| compound | symmetry | case | method | remark | substitutional energy [eV] |
|---|---|---|---|---|---|
| Zn₂Co₃Ge₂ | R3̄m, rhombohedral | point defect Pd_Co (11-fold site), 1 of 12 replaced | LDA | doubtful: it includes the strain energy of another functional's geometry | -0.2 |
| ZnAg₂Ca₃ | C2/m, monoclinic | point defect Li_Ag, 1 of 8 replaced | rev-vdW-DF2 | doubtful: it includes the strain energy of another functional's geometry | 0.6 |
| ZrPdAg | P4/nmm | W substituting for Zr, 1 in 8 | r²SCAN | doubtful | 1.3 |
| La2Ni3CuAs4 | P-4m2 | Au substituting for Cu, 1 in 4 | HSE06 | doubtful: it includes the strain energy of another functional's geometry | 0.5 |
| Cd4STe3 | Pmm2 | Sb substituting for Cd (next to 4 Te), 1 in 16 | PET-OMat-S+D3(BJ) (machine-learned potential) | - | 1.9 |
| scandium orthovanadate (ScVO₄) | Cmcm, orthorhombic | point defect Nb_V, 1 of 6 replaced | r²SCAN | - | -0.5 |
| Sn₃Rh₉Y₃Si₂ | P6̄2m, hexagonal | point defect Sc_Y, 1 of 6 replaced | PET-OMat-S (machine-learned potential) | - | 0.2 |
| Au₆BaSi₈ | R3̄, rhombohedral | point defect Ge_Si (6-fold site), 1 of 16 replaced | PET-MAD-S 1.6 (machine-learned potential) | - | 0.2 |